{"formula": "gas-phase protolysis Ti(N(CH3)2)3Cp + HI → Ti(N(CH3)2)3I + CpH", "xc": "ωB97X-D3(BJ)", "Ti-I distance (new bond in the first product) [Å]": 2.63, "Ti-I Mayer bond order (new bond in the first product)": 0.97, "Hirshfeld charge on the Ti in the first product [e]": 0.41, "H-C distance (new bond in the second product) [Å]": 1.11, "H-C Mayer bond order (new bond in the second product)": 0.92}